Task: estimate the HSE06 hybrid DFT result for Ca2TiO4 (I4/mmm).
Answer: magnetization M 0.00 Bohr magnetons per atom